We ran MACE-MPA-0 (machine-learned potential) on In6AlBN8 in P-42m, No. 111 (remark: without LO-TO splitting) and found that its top zone-centre optical mode is 715 1/cm.

When Ti3W2Al11 in P4mm, No. 99 is calculated with EAM (force field) (remark: without LO-TO splitting), the top zone-centre optical mode is 290 1/cm.

We ran GGA-PBEsol on In3Ga in Cmmm (remark: without LO-TO splitting) and found that its top zone-centre optical mode is 127 1/cm.

We ran PET-OMat-S (machine-learned potential) on Y2AgGa in P4/mmm, No. 123 (remark: without LO-TO splitting) and found that its top zone-centre optical mode is 148 1/cm.